{"compound": "P63/mmc Nd(0001) on R-3m RbTmS2(10-14)", "method": "r²SCAN+rVV10", "remark": "this method failed a lab check: work of separation", "W_sep [J/m^2]": 0.862}
{"compound": "Immm Nb3B4(001) on P63mc AlN(11-20), fit 2", "method": "r²SCAN+rVV10", "remark": "this method failed a lab check: work of separation", "W_sep [J/m^2]": 2.62}
{"compound": "F-43m CdTe(110) on Fm-3m MgO(100), fit 2", "method": "r²SCAN+rVV10", "W_sep [J/m^2]": 0.233, "minimum atom–atom distance between film and substrate [Å]": 3.22, "interface dipole potential step ΔV [eV]": 0.250}
{"compound": "Fm-3m BaSe(100) on F-43m ZnS(100)", "method": "r²SCAN+rVV10", "W_sep [J/m^2]": 0.712, "minimum atom–atom distance between film and substrate [Å]": 2.41, "interface dipole potential step ΔV [eV]": -1.61}